SiO2 on Si(110), Si atom (bonded to 3 Si at 2.35 to 2.42 Å; 2.1 Å from the defect's centre; 8.8 Å into the Si from the interface) at a Si vacancy (charge -2; 8.6 Å into the Si from the interface) in a stack by PBEsol ΔSCF on HSE06 geometries (remark: atoms' shifts narrowly missed their lab check; one small model of the interface; the frozen core made Si's shifts 12% too large in test molecules) => core-level Si 2p binding-energy shift (relative to the mean line inside the Si without the defect) -0.81 eV, initial-state part of the Si 2p shift (relative to the mean line inside the Si without the defect) -0.63 eV, final-state (screening) part of the Si 2p shift (relative to the mean line inside the Si without the defect) -0.18 eV
monoclinic HfO2(001) on amorphous SiO2, Si atom (bonded to 4 O at 1.60 to 1.65 Å; 3.5 Å from the defect's centre; 4.3 Å into the amorphous SiO2 from the other interface) at interstitial H (charge +1; 6.7 Å into the amorphous SiO2 from the interface) in a stack by r2SCAN ΔSCF on HSE06 geometries (remark: atoms' shifts narrowly missed their lab check; one small model of the interface; the frozen core made Si's shifts 12% too large in test molecules) => core-level Si 2p binding-energy shift (relative to the mean line inside the amorphous SiO2 without the defect) 0.78 eV
SiO<sub>2</sub> on a 4H-SiC(11-20) substrate, Si atom (bonded to 3 O at 1.62 to 1.64 Å and 1 Si at 2.52 Å; 1.4 Å from the defect's centre; 3.1 Å into the amorphous SiO2 from the interface) at an O vacancy (charge 0; 2.2 Å into the amorphous SiO2 from the interface) in a stack by PBEsol ΔSCF on HSE06 geometries (remark: atoms' shifts narrowly missed their lab check; one small model of the interface; the frozen core made Si's shifts 12% too large in test molecules; includes this model's interface dipole) => core-level Si 2p binding-energy shift (relative to the mean line inside the 4H-SiC without the defect) 1.70 eV, initial-state part of the Si 2p shift (relative to the mean line inside the 4H-SiC without the defect) 0.95 eV, final-state (screening) part of the Si 2p shift (relative to the mean line inside the 4H-SiC without the defect) 0.75 eV